Computed values

| crystal | space group | system | method | E$_{surf}$ [J/m^2] |
|---|---|---|---|---|
| Pd$_{3}$Te$_{2}$ | Ibam | (010) surface plane, 10.9 Å film | r²SCAN | 0.39 |